Simulation summary

Li3AlH6 (space group R-3) was studied in r²SCAN, where its density equals 1.03 g/cm³, its energy above competing phases equals -16 meV/atom and its cohesive energy equals 2.57 eV/atom. In experiments on it, the density is 1.02 g/cm³.

The point defect Cs_{Mg} in MgO2 (magnesium peroxide) (space group Pa-3) was studied in the study of a defect (r2SCAN, along one configuration coordinate), where its width of the defect's emission band at half its height, at 300 K equals 0.86 eV and its defect's Huang-Rhys factor equals 13.2.